Computed values

Crystal  Symmetry  System  Theory  Result
(001) tetragonal W6Mo surface  I4/mmm, no. 139  t_film = 11.0 Å  r2SCAN+SOC  DOS within ~0.2 eV of EF 0.737 states/eV per atom
trigonal CsTiO6I  P312, no. 149  -  r2SCAN+D3(BJ)  ΔHf -1.72 eV atom⁻¹
TbRuGa3  Pm-3m  Ag substituting for Ru, 1 in 6  PBEsol  cell parameter a 6.356 angstrom; mean distance between the dopant and its 8 nearest neighbours 2.700 angstrom; ΔV/V (per-atom volumes) 1.364 %
hexagonal Ti3InN2  P63/mmc, no. 194  Va(Ti)^{0} defect (3-fold site), 48-atom supercell  r2SCAN  DOS within ~0.4 eV of EF 0.474 states/eV per atom